Relaxed structures from a DFT study of interstitial Cu at the threading mixed (a+c) dislocation in ZnO (P63mc)

They can include metastable forms and reference structures, such as a clean host or a free molecule. Learned potentials proposed many of the starting structures, and made any amorphous part.

The defect in the dipole's cell (CuO336Zn336), relaxed in r2SCAN:
673
Lattice="19.4025 -19.5811 2.2742 19.1206 19.5811 -3.3933 0 0 10.4225" pbc="T T T"
O 21.898 9.301 -1.964
O 17.1 12.103 -2.022
O 23.55 12.13 -1.99
O 15.593 14.992 -1.97
O 20.344 12.106 -1.935
O 18.887 14.916 -1.829
O 22.127 14.93 -1.821
Zn 28.314 7.587 -1.723
Zn 13.818 10.271 -1.671
Zn 26.707 10.291 -1.6
O 17.656 17.718 -1.606
O 20.868 17.715 -1.606
Zn 15.461 13.061 -1.478
Zn 25.151 7.495 -1.415
Zn 17.022 10.205 -1.437
Zn 23.51 10.266 -1.386
Zn 25.17 13.076 -1.402
Zn 26.865 4.751 -1.344
Zn 18.694 7.416 -1.319
Zn 21.952 7.459 -1.281
Zn 20.278 10.228 -1.334
Zn 18.712 13.014 -1.307
Zn 21.955 13.043 -1.286
Zn 17.248 15.816 -1.186
Zn 20.513 4.668 -1.109
Zn 23.732 4.687 -1.142
Zn 20.51 15.823 -1.129
Zn 35.816 0.893 -0.975
Zn 28.756 2.082 -1.014
Zn 25.689 1.921 -0.891
Zn 19.276 18.617 -0.888
Zn 32.802 1.035 -0.809
Zn 19.347 1.907 -0.829
Zn 22.533 1.906 -0.834
Zn 30.684 -0.647 -0.665
O 33.035 4.854 -0.569
Zn 24.519 -0.897 -0.526
Zn 27.676 -0.86 -0.545
O 8.45 1.939 -0.522
O 11.649 1.884 -0.54
Zn 34.632 3.727 -0.38
O 7.22 4.701 -0.292
Zn 26.575 -3.686 -0.174
Zn 13.007 0.558 -0.226
O 31.698 -4.424 -0.136
O 10.551 4.618 -0.133
O 9.031 7.468 -0.091
Zn 29.861 -3.612 0.025
Zn 3.654 0.913 0.029
Zn 6.848 0.929 0.008
Zn 10.026 0.875 -0.006
O 10.697 10.305 0.047
Zn 28.378 -6.464 0.149
Zn 17.039 -3.73 0.148
O 29.865 4.861 0.118
Zn 5.588 3.729 0.243
O 12.309 7.376 0.159
O 28.275 7.561 0.24
Zn 8.835 3.709 0.301
O 13.957 4.397 0.343
O 13.87 10.294 0.324
Zn 31.591 4.062 0.386
Zn 7.366 6.534 0.431
O 26.657 10.311 0.368
Zn 31.62 -6.356 0.461
Zn 12.126 3.568 0.507
O 15.474 7.354 0.474
O 15.507 13.1 0.512
O 12.355 -4.698 0.646
O 26.866 4.71 0.619
Zn 10.597 6.46 0.596
O 25.128 7.489 0.552
O 17.058 10.224 0.551
O 20.282 10.243 0.645
O 23.484 10.287 0.587
O 25.116 13.124 0.572
Zn 15.59 -6.545 0.693
O 33.841 -1.752 0.703
Zn 29.964 6.719 0.716
O 18.723 7.401 0.667
O 21.955 7.447 0.695
O 18.72 13.056 0.676
O 21.93 13.084 0.691
O 10.743 -7.452 0.81
O 17.25 4.545 0.767
O 23.751 4.649 0.832
Zn 12.235 9.266 0.785
Zn 28.333 9.422 0.843
O 17.264 15.888 0.805
Zn 33.324 -3.684 0.888
O 28.964 1.984 0.933
O 20.536 4.622 0.875
Zn 13.828 6.317 0.927
O 20.488 15.884 0.854
Zn 14.025 -9.307 0.962
O 35.766 0.99 1.012
Zn 13.803 12.181 0.952
Zn 14.054 -3.881 1.051
O 32.621 1.252 1.083
O 22.581 1.85 1.147
O 25.783 1.86 1.083
Zn 26.782 6.605 1.102
Zn 15.403 9.254 1.061
Zn 25.123 9.358 1.139
O 19.236 18.688 1.091
O 7.58 -7.44 1.188
Zn 12.427 -6.561 1.228
O 9.291 -4.672 1.212
O 16.165 1.713 1.174
O 19.375 1.831 1.156
Zn 28.518 3.877 1.21
Zn 17.078 6.467 1.245
Zn 18.659 9.292 1.243
Zn 17.072 12.091 1.197
Zn 23.561 12.134 1.25
Zn 15.578 14.926 1.236
O 30.628 -0.6 1.259
Zn 15.581 3.621 1.348
Zn 23.585 6.544 1.328
Zn 21.909 9.327 1.273
Zn 20.334 12.102 1.297
Zn 10.811 -9.3 1.415
O 27.705 -0.925 1.424
Zn 35.513 -0.931 1.423
Zn 20.349 6.524 1.37
Zn 18.873 14.884 1.395
Zn 22.115 14.908 1.412
O 6.19 -4.624 1.469
O 11.323 -1.94 1.514
O 14.916 -1.391 1.543
O 21.35 -0.958 1.488
O 24.553 -0.955 1.455
Zn 18.9 3.727 1.547
Zn 25.373 3.752 1.489
O 18.125 -1.02 1.552
Zn 22.162 3.74 1.577
O 34.546 3.844 1.578
Zn 17.65 17.66 1.622
Zn 20.85 17.676 1.622
Zn 9.242 -6.555 1.71
O 4.955 -1.83 1.748
O 8.158 -1.817 1.654
Zn 32.506 -0.711 1.659
O 12.967 0.587 1.729
Zn 10.943 -3.828 1.766
O 23.364 -3.749 1.777
O 26.628 -3.747 1.818
Zn 27.442 1.002 1.768
Zn 30.711 1.525 1.772
O 20.148 -3.751 1.86
Zn 17.821 0.907 1.919
Zn 20.991 0.947 1.89
Zn 24.198 0.949 1.854
Zn 34.264 1.943 1.88
O 20.143 -14.888 2.049
O 23.356 -14.885 1.96
O 21.915 -6.543 2.034
O 25.154 -6.539 2.002
O 29.952 -3.674 2.026
O 3.667 0.961 2.01
O 6.872 0.985 1.987
O 10.044 0.955 1.966
O 21.905 -12.114 2.121
O 25.149 -12.103 2.082
O 23.575 -9.327 2.101
O 26.835 -9.312 2.137
O 28.422 -6.494 2.135
O 16.977 -3.874 2.11
Zn 7.814 -3.705 2.089
Zn 29.343 -1.771 2.142
Zn 14.851 0.629 2.096
O 20.352 -9.336 2.22
O 18.711 -6.576 2.235
Zn 4.617 -3.716 2.229
Zn 22.962 -1.853 2.202
Zn 26.153 -1.848 2.2
O 31.404 3.631 2.234
O 5.607 3.778 2.228
O 16.991 -14.835 2.275
O 18.703 -12.087 2.31
Zn 19.769 -1.852 2.268
Zn 13.04 -1.445 2.338
Zn 9.818 -0.969 2.343
O 8.875 3.778 2.291
Zn 19.865 -18.699 2.352
Zn 16.585 -1.966 2.369
Zn 6.578 -0.917 2.427
O 7.384 6.574 2.413
O 17.142 -9.303 2.504
O 31.68 -6.344 2.463
Zn 21.775 -4.643 2.524
Zn 24.99 -4.635 2.49
Zn 3.357 -0.936 2.477
O 12.209 3.671 2.51
Zn 21.773 -15.882 2.553
Zn 28.273 -4.575 2.612
Zn 33.059 4.639 2.621
O 10.638 6.497 2.583
Zn 18.6 -15.9 2.692
Zn 23.539 -13.061 2.682
O 15.528 -12.028 2.656
Zn 25.203 -10.242 2.733
Zn 23.543 -7.445 2.676
Zn 26.777 -7.421 2.71
O 15.502 -6.531 2.659
Zn 18.642 -4.678 2.712
Zn 11.729 1.74 2.679
Zn 2.073 1.853 2.742
Zn 5.277 1.883 2.705
Zn 8.487 1.874 2.711
O 29.886 6.508 2.667
Zn 20.334 -13.075 2.792
Zn 21.989 -10.266 2.781
Zn 28.441 -10.239 2.83
Zn 20.361 -7.465 2.802
O 12.277 9.271 2.781
O 28.27 9.319 2.805
O 13.938 -9.282 2.93
Zn 30.031 -7.376 2.907
O 13.854 -3.655 2.912
O 33.404 -3.588 2.892
Zn 7.236 4.672 2.934
O 13.884 6.316 2.93
Zn 18.795 -10.248 2.983
Zn 31.585 -4.434 3.045
O 13.859 12.179 2.953
Zn 17.165 -13.038 3.053
O 12.331 -12.022 3.142
Zn 17.181 -7.441 3.105
Zn 10.534 4.575 3.078
O 26.713 6.518 3.07
Zn 9.006 7.461 3.129
O 15.447 9.237 3.057
O 25.087 9.314 3.108
O 12.336 -6.492 3.198
Zn 15.511 -4.643 3.202
O 28.405 3.722 3.17
O 17.116 6.427 3.234
O 18.682 9.272 3.226
O 21.902 9.301 3.248
O 17.108 12.095 3.188
O 23.554 12.127 3.222
O 15.619 14.967 3.24
Zn 15.622 -10.199 3.346
Zn 30.137 4.668 3.343
O 20.35 6.478 3.35
O 23.55 6.486 3.302
Zn 10.654 10.305 3.263
O 20.347 12.106 3.277
O 10.735 -9.262 3.384
O 35.47 -0.855 3.4
O 15.648 3.542 3.354
Zn 12.244 7.363 3.367
O 18.89 14.921 3.384
O 22.13 14.929 3.391
Zn 14.037 -12.903 3.543
O 18.911 3.659 3.537
O 25.311 3.664 3.463
Zn 13.843 4.396 3.524
Zn 28.376 7.484 3.467
Zn 13.818 10.268 3.539
Zn 14.014 -7.437 3.569
O 32.481 -0.601 3.611
O 22.134 3.668 3.558
Zn 26.735 10.253 3.608
O 17.649 17.736 3.61
O 20.867 17.718 3.605
O 9.161 -6.492 3.678
O 10.802 -3.696 3.729
O 30.557 1.254 3.735
Zn 15.415 7.344 3.687
Zn 15.468 13.042 3.737
Zn 12.42 -10.174 3.786
O 24.13 0.863 3.834
O 27.332 0.889 3.755
O 34.2 2.085 3.849
Zn 25.169 7.486 3.798
Zn 17.026 10.199 3.776
Zn 23.519 10.261 3.825
Zn 25.182 13.062 3.809
Zn 12.514 -4.658 3.893
Zn 33.867 -1.9 3.89
O 17.78 0.832 3.895
O 20.945 0.867 3.869
Zn 26.908 4.746 3.872
Zn 18.698 7.413 3.893
Zn 21.957 7.457 3.929
Zn 20.281 10.228 3.876
Zn 18.715 13.016 3.902
Zn 21.96 13.041 3.925
Zn 17.212 4.6 3.977
Zn 17.254 15.825 4.024
Zn 10.843 -7.426 4.058
O 7.727 -3.628 4.061
O 29.274 -1.919 4.145
O 14.772 0.574 4.055
Zn 28.854 2.074 4.147
Zn 20.518 4.665 4.102
Zn 23.744 4.685 4.068
Zn 20.515 15.824 4.082
O 4.564 -3.653 4.206
O 19.718 -1.931 4.246
O 22.917 -1.924 4.182
O 26.119 -1.926 4.182
Zn 32.486 1.311 4.238
O 19.855 -18.64 4.335
O 16.587 -2.097 4.346
O 12.957 -1.318 4.3
O 9.728 -0.878 4.329
Zn 30.679 -0.658 4.338
Zn 35.727 0.901 4.271
Zn 25.732 1.913 4.293
Zn 19.278 18.621 4.326
Zn 7.628 -7.438 4.441
O 6.506 -0.843 4.407
Zn 16.148 1.851 4.384
Zn 19.351 1.904 4.381
Zn 22.546 1.903 4.372
O 21.773 -15.835 4.533
Zn 9.326 -4.707 4.462
O 21.713 -4.69 4.499
O 24.96 -4.676 4.473
O 3.304 -0.87 4.457
O 28.282 -4.624 4.61
O 32.881 4.771 4.58
O 18.572 -15.841 4.668
O 23.535 -13.024 4.66
O 25.202 -10.225 4.712
O 23.515 -7.455 4.653
O 26.787 -7.428 4.696
O 18.54 -4.748 4.678
Zn 6.189 -4.648 4.712
Zn 21.326 -0.889 4.716
Zn 24.518 -0.89 4.687
Zn 27.685 -0.846 4.665
O 2.012 1.909 4.72
O 5.228 1.938 4.684
O 8.448 1.94 4.69
O 11.65 1.885 4.671
O 20.303 -13.039 4.766
O 21.957 -10.25 4.754
O 28.469 -10.222 4.818
O 20.293 -7.482 4.771
Zn 11.244 -2.067 4.758
Zn 14.888 -1.303 4.78
Zn 18.108 -0.91 4.775
Zn 34.583 3.796 4.795
O 30.083 -7.377 4.908
Zn 8.123 -1.871 4.886
O 7.217 4.701 4.92
O 17.103 -13.002 5.02
O 18.73 -10.244 4.951
Zn 23.337 -3.688 5.003
Zn 26.577 -3.683 5.031
Zn 4.93 -1.867 4.98
Zn 13.01 0.561 4.987
Zn 18.288 -17.74 5.117
O 17.077 -7.497 5.071
O 31.692 -4.429 5.075
Zn 20.143 -3.674 5.093
O 10.55 4.618 5.078
O 9.029 7.466 5.12
Zn 23.395 -14.916 5.195
Zn 25.134 -6.494 5.233
O 15.35 -4.764 5.158
Zn 29.859 -3.598 5.231
Zn 3.643 0.917 5.242
Zn 6.844 0.933 5.22
Zn 10.026 0.879 5.205
Zn 20.206 -14.929 5.29
Zn 25.156 -12.105 5.313
O 15.517 -10.26 5.31
Zn 23.582 -9.302 5.336
Zn 21.918 -6.492 5.27
O 29.996 4.669 5.318
O 10.697 10.302 5.259
Zn 21.94 -12.119 5.36
Zn 26.816 -9.294 5.364
Zn 28.378 -6.464 5.357
Zn 17.033 -3.74 5.362
O 12.308 7.375 5.37
O 28.292 7.506 5.428
Zn 17.088 -14.887 5.526
O 13.904 -13.041 5.496
Zn 20.385 -9.314 5.462
O 13.899 -7.507 5.533
Zn 18.741 -6.528 5.48
Zn 5.584 3.731 5.455
Zn 8.833 3.711 5.513
O 13.871 10.292 5.534
Zn 18.766 -12.105 5.552
O 13.957 4.398 5.554
Zn 7.364 6.534 5.643
O 26.67 10.29 5.574
Zn 31.615 -6.363 5.67
Zn 12.126 3.569 5.719
O 15.474 7.354 5.685
O 15.503 13.103 5.727
O 12.321 -10.262 5.751
Zn 17.194 -9.329 5.751
Zn 31.672 3.762 5.757
O 26.894 4.696 5.841
Zn 10.597 6.46 5.807
Zn 29.968 6.57 5.833
O 25.139 7.48 5.768
O 17.058 10.225 5.763
O 23.489 10.282 5.799
O 25.121 13.114 5.781
Zn 15.596 -12.117 5.916
Zn 15.583 -6.571 5.909
O 12.342 -4.726 5.854
O 33.882 -1.789 5.89
O 18.723 7.403 5.879
O 21.957 7.446 5.906
O 20.283 10.243 5.856
O 18.719 13.054 5.885
O 21.932 13.082 5.903
O 10.743 -7.49 6.022
O 17.25 4.546 5.978
O 23.753 4.649 6.043
Zn 12.235 9.264 5.997
Zn 28.343 9.366 6.033
O 17.258 15.882 6.014
Zn 33.346 -3.74 6.055
O 28.873 1.914 6.132
O 20.536 4.623 6.086
Zn 13.828 6.318 6.139
O 20.487 15.882 6.065
Zn 14.009 -9.344 6.171
O 32.288 1.854 6.153
Zn 13.802 12.176 6.165
Zn 14.047 -3.926 6.257
O 30.697 -0.785 6.343
O 35.653 1.026 6.263
O 25.747 1.854 6.277
Zn 26.795 6.595 6.317
Zn 15.403 9.254 6.273
Zn 25.129 9.352 6.346
O 19.236 18.685 6.304
Zn 12.439 -12.093 6.406
O 7.59 -7.469 6.404
Zn 12.422 -6.586 6.443
O 9.293 -4.688 6.424
O 16.163 1.716 6.384
O 19.37 1.832 6.366
O 22.568 1.85 6.354
Zn 28.54 3.827 6.39
Zn 17.071 12.093 6.41
Zn 15.566 14.929 6.449
Zn 17.079 6.468 6.456
Zn 23.587 6.544 6.536
Zn 18.659 9.293 6.454
Zn 21.911 9.327 6.482
Zn 20.334 12.101 6.507
Zn 23.564 12.131 6.459
Zn 10.825 -9.338 6.633
O 27.734 -0.933 6.65
Zn 35.51 -0.914 6.645
Zn 15.581 3.623 6.558
Zn 20.35 6.525 6.58
Zn 18.872 14.88 6.606
Zn 22.116 14.905 6.623
O 6.195 -4.635 6.682
O 11.325 -1.95 6.727
O 21.352 -0.959 6.7
O 24.559 -0.954 6.669
Zn 25.375 3.749 6.685
O 14.923 -1.377 6.759
O 18.128 -1.019 6.763
Zn 30.495 1.096 6.757
Zn 18.899 3.728 6.757
Zn 22.162 3.742 6.786
O 34.522 3.93 6.769
Zn 17.658 17.646 6.834
Zn 20.852 17.672 6.835
Zn 9.25 -6.572 6.92
O 8.16 -1.823 6.866
Zn 32.471 -1.059 6.893
O 12.963 0.583 6.942
Zn 10.944 -3.839 6.978
O 23.365 -3.751 6.988
O 26.631 -3.755 7.025
O 4.957 -1.833 6.96
Zn 27.349 0.978 6.998
Zn 34.108 2.023 7.012
O 18.206 -17.674 7.096
O 20.146 -3.753 7.071
Zn 17.817 0.907 7.129
Zn 20.982 0.946 7.101
Zn 24.173 0.948 7.066
O 23.35 -14.886 7.172
O 21.912 -6.543 7.245
O 25.153 -6.541 7.213
O 29.952 -3.692 7.24
O 3.655 0.961 7.223
O 6.868 0.982 7.199
O 10.042 0.952 7.177
O 20.132 -14.89 7.262
O 21.9 -12.116 7.333
O 25.146 -12.104 7.293
O 23.572 -9.328 7.312
O 26.833 -9.315 7.348
O 28.421 -6.505 7.344
O 16.972 -3.876 7.322
Zn 7.818 -3.713 7.3
Zn 14.848 0.632 7.308
O 20.347 -9.336 7.431
O 18.703 -6.58 7.446
Zn 4.623 -3.721 7.44
Zn 22.964 -1.854 7.413
Zn 26.155 -1.86 7.402
Zn 29.33 -1.815 7.393
O 5.606 3.776 7.438
O 16.983 -14.819 7.492
O 18.695 -12.085 7.519
Zn 19.771 -1.853 7.479
Zn 13.048 -1.459 7.546
O 8.874 3.777 7.502
Zn 19.836 -18.695 7.566
Zn 16.588 -1.965 7.578
Zn 9.822 -0.973 7.553
Zn 6.581 -0.921 7.638
O 7.386 6.572 7.625
O 17.124 -9.314 7.716
O 31.68 -6.35 7.673
Zn 21.775 -4.643 7.735
Zn 24.989 -4.637 7.702
Zn 3.36 -0.938 7.689
O 12.208 3.67 7.722
O 31.462 4.224 7.672
Zn 21.765 -15.88 7.764
Zn 28.268 -4.593 7.823
O 10.638 6.497 7.794
O 29.822 6.712 7.799
Zn 18.582 -15.9 7.896
Zn 23.535 -13.061 7.893
O 15.493 -12.062 7.876
Zn 25.2 -10.244 7.944
Zn 23.541 -7.446 7.886
Zn 26.774 -7.426 7.922
O 15.491 -6.533 7.872
Zn 18.639 -4.681 7.92
Zn 11.727 1.738 7.89
Zn 2.054 1.852 7.947
Zn 5.271 1.88 7.914
Zn 8.484 1.871 7.922
Zn 33.256 4.913 7.901
Zn 20.326 -13.075 8
Zn 21.985 -10.266 7.991
Zn 28.44 -10.241 8.041
Zn 20.357 -7.464 8.012
O 12.277 9.271 7.992
O 28.244 9.391 8.001
O 13.916 -9.294 8.135
Zn 30.03 -7.381 8.121
O 13.845 -3.658 8.109
O 33.391 -3.574 8.073
Zn 7.235 4.67 8.145
O 13.883 6.316 8.142
Zn 18.787 -10.245 8.192
O 13.858 12.18 8.165
Zn 17.159 -13.025 8.273
Zn 17.171 -7.449 8.313
Zn 31.588 -4.446 8.261
Zn 10.533 4.574 8.29
O 26.71 6.533 8.29
Zn 9.007 7.461 8.34
O 15.445 9.239 8.268
O 25.079 9.322 8.317
O 12.31 -12.036 8.361
O 12.33 -6.496 8.41
Zn 15.506 -4.643 8.415
O 28.385 3.731 8.366
O 17.115 6.428 8.446
O 18.677 9.276 8.438
Zn 15.596 -10.222 8.543
Cu 31.224 2.678 8.55
O 23.543 6.485 8.511
Zn 10.655 10.308 8.474
O 10.731 -9.274 8.597
O 35.463 -0.87 8.621
O 15.647 3.544 8.565
Zn 29.878 4.984 8.601
O 20.346 6.48 8.56
Zn 12.244 7.364 8.579
Zn 13.985 -12.997 8.701
O 18.908 3.66 8.747
O 25.291 3.657 8.662
Zn 13.841 4.396 8.735
Zn 14.006 -7.451 8.779
O 32.437 -0.681 8.782
O 30.4 1.1 8.843
O 22.126 3.667 8.768
O 9.159 -6.498 8.887
O 10.802 -3.702 8.941
Zn 15.413 7.345 8.898
Zn 12.41 -10.2 9.011
O 24.111 0.857 9.047
O 27.281 0.882 8.981
O 34.275 2.067 8.991
Zn 12.514 -4.663 9.107
O 17.778 0.835 9.105
O 20.939 0.867 9.08
Zn 33.892 -1.939 9.154
Zn 17.21 4.602 9.188
Zn 10.838 -7.439 9.269
O 7.727 -3.632 9.271
O 14.769 0.579 9.268
O 4.567 -3.658 9.416
O 22.916 -1.927 9.392
O 26.116 -1.937 9.381
O 29.299 -1.91 9.378
O 19.82 -18.633 9.549
O 19.72 -1.926 9.456
O 12.959 -1.321 9.51
O 9.729 -0.881 9.539
Zn 7.633 -7.458 9.645
O 16.591 -2.09 9.554
O 6.508 -0.846 9.618
Zn 16.147 1.855 9.595
O 21.77 -15.836 9.743
Zn 9.325 -4.714 9.672
O 21.715 -4.689 9.71
O 24.96 -4.678 9.685
O 3.306 -0.874 9.668
O 28.28 -4.625 9.819
O 18.568 -15.838 9.871
O 23.538 -13.027 9.87
O 25.205 -10.226 9.923
O 23.517 -7.456 9.863
O 26.788 -7.429 9.908
Zn 6.191 -4.656 9.921
O 18.547 -4.736 9.886
Zn 21.328 -0.887 9.927
O 2.031 1.91 9.925
O 5.236 1.937 9.893
O 20.309 -13.04 9.974
O 21.962 -10.25 9.964
O 28.47 -10.222 10.029
O 20.299 -7.477 9.981
Zn 11.246 -2.071 9.967
Zn 14.891 -1.297 9.985
Zn 18.111 -0.905 9.986
O 30.085 -7.374 10.121
Zn 8.124 -1.875 10.096
O 17.121 -12.982 10.239
O 18.741 -10.234 10.161
Zn 23.339 -3.689 10.216
Zn 4.933 -1.872 10.191
Zn 18.236 -17.732 10.307
O 17.088 -7.463 10.278
Zn 20.15 -3.667 10.304
Zn 23.393 -14.919 10.406
Zn 25.136 -6.495 10.444
O 15.348 -4.738 10.37
Zn 20.204 -14.93 10.5
Zn 25.157 -12.106 10.524
O 15.542 -10.181 10.506
Zn 23.586 -9.302 10.547
Zn 21.923 -6.489 10.481
Zn 21.946 -12.119 10.571
Zn 26.817 -9.294 10.576
Zn 17.105 -14.875 10.732
O 13.948 -12.859 10.664
Zn 20.397 -9.307 10.673
O 13.905 -7.473 10.742
Zn 18.755 -6.511 10.691
Zn 18.788 -12.093 10.767
O 12.328 -10.19 10.974
Zn 17.224 -9.288 10.96
Zn 15.653 -12.02 11.112
Zn 12.43 -12.031 11.592
O 18.257 -17.663 12.283
